Calculated properties

Task: estimate the r2SCAN result for the orthorhombic BaMg5Au2(1 0 3) surface (space group Immm).
Answer: work function 3.25 eV

Q: What does r2SCAN give for the monoclinic ZrNb5C4(1 1 -2) surface (space group C2/m)?
A: The work function is 3.80 eV.

Q: What does r2SCAN+rVV10 give for the (010) surface of (NO2)PtF6 (space group Cmmm)?
A: The work function is 7.94 eV.

Q: What does r2SCAN give for the type-I clathrate Ba4Au3Si20(1 1 0) surface?
A: The work function is 3.82 eV.

Q: What does r2SCAN give for the orthorhombic Ru2Ge3(0 2 1) surface (space group Pbcn)?
A: The work function is 4.59 eV.

Q: What does r2SCAN+rVV10 give for the orthorhombic Sc3Ni4Ge4(0 1 3) surface (space group Immm) (spin-paired calculation)?
A: The work function is 3.28 eV.

Q: What does r2SCAN give for the orthorhombic FeAl6(2 0 1) surface (space group Cmcm) (spin-paired calculation)?
A: The work function is 4.17 eV.

Q: What does PBEsol give for the (010) surface of C49 HfSi2 (space group Cmcm)?
A: The work function is 4.28 eV.
In the lab, HfSi2 (Cmcm) shows a work function of 4.51 eV (298 K).

Task: estimate the r2SCAN result for the (013) surface of HfTaRe (space group Imma).
Answer: work function 3.99 eV

Task: estimate the r2SCAN result for the triclinic Pd4Cu5Al(2 0 1) surface (space group P-1).
Answer: work function 4.81 eV

Task: estimate the r2SCAN result for the orthorhombic YTaN2(0 1 1) surface (space group Pnma).
Answer: work function 2.42 eV

Task: estimate the r2SCAN result for the (151) surface of Er5Ni3Al3Ge4 (space group Pmmn) (no spin).
Answer: work function 3.91 eV

Q: What does r2SCAN give for the (321) surface of La12Ni6Pb (space group Im-3) (no spin)?
A: The work function is 2.83 eV.

Q: What does r2SCAN give for the orthorhombic PuRuB4(1 1 0) surface (space group Cmmm)?
A: The work function is 3.87 eV.

Q: What does r2SCAN give for the monoclinic Y3Pt4Ge6(2 0 1) surface (space group P21/m)?
A: The work function is 3.71 eV.

Task: estimate the r2SCAN result for the monoclinic MgIrBr6(1 0 1) surface (space group C2).
Answer: work function 6.66 eV

Task: estimate the r2SCAN result for the tetragonal Th3Si2(1 1 0) surface (space group P4/mbm).
Answer: work function 2.96 eV

Q: What does r2SCAN give for the hexagonal Sr2Au6Ge3(10-11) surface (space group P-62m)?
A: The work function is 3.71 eV.

Task: estimate the r2SCAN result for the WAlB MAB phase(1 5 0) surface.
Answer: work function 4.56 eV

Task: estimate the r2SCAN result for the tetragonal VPt8(4 1 1) surface (space group I4/mmm).
Answer: work function 5.34 eV

Q: What does r2SCAN give for the hexagonal Ca5CuSi3(0001) surface (space group P63/mcm)?
A: The work function is 2.72 eV.

Q: What does r2SCAN give for the (01-12) surface of Zn2Ti5N3 (space group R-3m)?
A: The work function is 3.41 eV.

Q: What does r2SCAN+rVV10 give for the (10-1) surface of Bi3Te2Se2 (space group C2/m)?
A: The work function is 4.06 eV.

Q: What does r2SCAN give for the hexagonal Hf2TaB6(30-32) surface (space group P6/mmm)?
A: The work function is 4.12 eV.